Simulation summary

We ran DFT (LDA) on Pd₂CaNaSi [C2, monoclinic] and found that its incompressibility is 65 GPa.